Computed values

- SnGeO4 (space group P21/c), (001) surface, 9.8 Å film: PBE+D3(BJ) electron affinity 6.62 eV